Q: What does PBE give for the (11-20) surface of NaBiSeTe (R3m) (6.5 Å film)?
A: The VBM depth below vacuum is 4.58 eV.

Task: estimate the HSE06@PBE result for a monoclinic ZrO$_2$(001) slab (5.2 Å slab).
Answer: VBM depth below vacuum 8.30 eV

Q: What does r2SCAN give for a TlBS$_3$(010) slab (No. 14) (11.8 Å slab)?
A: The VBM depth below vacuum is 4.92 eV.

Task: estimate the PBEsol result for the (100) surface of BiSbSe3 (Pnma) (11.6 Å film).
Answer: VBM depth below vacuum 5.23 eV